We ran vdW-DF-C09 on BiLaBaCl8 [C2, #5] (+1% uniaxial strain along [010]) and found that its calculated energy gap is 3.0 eV. We ran GW (G0W0 from PBE) on rock salt silver chloride [Fm-3m, #225] (+4.5% shear strain between [001] and [110]) and found that its calculated energy gap is 2.1 eV. As measured, unstrained AgCl (Fm-3m) has a band gap of 3.2 eV (298 K).